{"formula": "Mg3Ir2RhAl3", "sg": "P-62m", "xc": "SG4", "density of states within about 0.2 eV of the Fermi level [states/eV per atom]": 0.387}